We ran r²SCAN on RhSn4Sr2Zn3 in P-4m2 and found that its wavelength of the dip in R(λ) is 630 nm and its dip reflectivity R_dip is 51 %.
When MgP4Zr3 in P2/c is calculated with r²SCAN, the ħω_p is 3.86 eV, the √⟨v_F²⟩ is 5.30 ×10⁵ m/s, the figure of merit ρ0λ is 19.0 ×10⁻¹⁶ Ω m², the minimum plasma frequency is 3.53 eV, the largest intraband plasma frequency is 4.06 eV and the ρλ along the most favorable axis is 16.0 ×10⁻¹⁶ Ω m².